{"formula": "Al/TiN(100) (single adatom, bare surface)", "xc": "r2SCAN+rVV10", "nearest-neighbor N distance at the saddle point of the minimum-barrier hop [Å]": 2.32, "adatom z coordinate at the saddle point of the easiest hop, with the clean surface's topmost atom at z = 0 [Å]": 1.87, "Bader partial charge at the lowest-barrier hop's transition state [e]": 0.43, "unsigned Hirshfeld spin moment of the adatom in the transition state for the easiest hop [Bohr magnetons]": 0.00}